DFT results

ZnCsI$_3$ [Cmc2$_1$, no. 36] | DFT (LDA) (remark: doubtful: it relaxed to a cell whose proportions differ from the given one's by over 8%) | average volume per atom 39.4 Å^3/atom